HgS in P3₂21, fixed HgSe cell
functional: DFT-LDA
remark: doubtful: it relaxed to a cell whose proportions differ from the given one's by over 8%
lowest zone-centre optic mode frequency (negative when imaginary): 23.53 1/cm

GaCuC₂O₆ in R3̄
functional: MACE-MPA-0 (machine-learned potential)
average volume per atom: 10.1 Å3/atom

spinel Ga₂CdO₄ in Fd3̄m
functional: DFT (PBE)
lowest zone-centre optic mode frequency (negative when imaginary): 127.4 1/cm

Ni₂Pt₂GeSi₃ in Pm, +2% uniaxial strain parallel to [100]
functional: DFT (PBEsol)
unit-cell parameter a: 5.501 angstrom
cell length b: 3.427 angstrom
unit cell dimension c: 5.809 angstrom
density: 10.07 g/cm^3
⟨d_NN⟩: 2.347 angstrom
distance from platinum to the closest atom in its first coordination shell: 2.381 angstrom

Mg₃SeTe₂ in C222
functional: DFT (PBE)
calculated E_g (direct): 1.152 eV

ZrSSe in P2/m
functional: optB88-vdW
enthalpy of formation: -1.71 eV per atom

KPd2O3 in R-3m
functional: revTPSS
remark: doubtful: it includes the strain energy of another functional's geometry
enthalpy of formation: -0.75 eV per atom

zinc-blende CdS in F4̄3m, +1.5% uniaxial strain parallel to [111]
functional: HSE06 hybrid DFT
calculated electronic band gap: 1.81 eV
measured: unstrained CdS (sphalerite, F-43m): band gap 2.4 eV

VBiN₂F₂ in Cmmm, +4.5% [001]/[100] shear strain
functional: DFT (PBE)
⟨d_NN⟩: 1.996 angstrom
distance from fluorine to the closest atom in its first coordination shell: 2.112 angstrom
longest F bond length in the first coordination shell: 2.112 angstrom

BiSb₃Se₃Te₃, 2D slab, biaxial in-plane strain ε = +2.4%
functional: DFT (PBE)
electron effective mass: 0.10 m₀

SnZrSe₄, 2D slab, uniaxial strain of -1% parallel to the shortest primitive vector
functional: DFT (PBEsol)
unit-cell parameter a: 3.675 angstrom
cell length b: 6.699 angstrom
⟨d_NN⟩: 2.677 angstrom
height difference Δz between the highest and lowest atoms: 3.208 angstrom
distance from zirconium to the closest atom in its first coordination shell: 2.668 angstrom
longest Zr bond length in the first coordination shell: 2.712 angstrom

GaCuO₂ in R3m
functional: MACE-MPA-0 (machine-learned potential)
enthalpy of formation: -1.19 eV per atom

FeCrCl₃Br₃ in R3
functional: r²SCAN+rVV10
max. atomic spin moment m_s: 3.920 μ_B

hexagonal V₂N, uniaxially strained by +1% along [112̄0], zero transverse strain
functional: DFT (PBEsol)
⟨d_NN⟩: 1.982 angstrom
distance from nitrogen to the closest atom in its first coordination shell: 1.981 angstrom
longest N bond length in the first coordination shell: 1.989 angstrom

Li₃SbS₄ in I4̄3m
functional: DFT (PBEsol)
average volume per atom: 19.1 Å3/atom

RuIr2NbO8 in Cmmm
functional: MACE-MPA-0 (machine-learned potential)
remark: without LO-TO splitting
maximum zone-center phonon frequency (no LO-TO splitting): 691 1/cm

ZnCd₄Se₅ in Imm2
functional: Stillinger-Weber (force field)
average volume per atom: 26.6 Å3/atom

NbW2MoSe8 in Pmm2, -1% uniaxial strain along [001]
functional: GFN1-xTB (tight binding)
remark: doubtful: the average over energy may be far from the value at the Fermi level itself, and can even change the other way
D(E) averaged from about 0.4 eV below to about 0.4 eV above E_F: 0.302 states/eV per atom

Sn₃Si₂GeO₁₂ in P2, at a pressure of 2.5 GPa
functional: DFT (PBE)
unit-cell parameter a: 5.848 angstrom
cell length b: 5.149 angstrom
unit cell dimension c: 8.372 angstrom
density: 4.491 g/cm^3
⟨d_NN⟩: 1.749 angstrom

Zr₃HfO₈ in P4̄m2, +3.6% uniaxial strain parallel to [001]
functional: DFT (PBE)
unit-cell parameter a: 3.605 angstrom
unit cell dimension c: 10.93 angstrom
density: 6.783 g/cm^3
⟨d_NN⟩: 2.063 angstrom
distance from oxygen to the closest atom in its first coordination shell: 2.059 angstrom
longest O bond length in the first coordination shell: 2.065 angstrom

AsSbSeTe₂, 2D slab
functional: DFT (PBE)
remark: doubtful
E_vac − E_VBM: 4.74 eV

In₄AgPt in P4/mmm
functional: r2SCAN meta-GGA
D(E) averaged from about 0.2 eV below to about 0.2 eV above E_F: 0.389 states/eV per atom

LaScAl2O6 in P4/mmm
functional: MACE-MPA-0 (machine-learned potential)
elastic stiffness constant C44: 97.93 GPa

SnGe in R3̄m
functional: GFN1-xTB (tight binding)
average volume per atom: 28.6 Å3/atom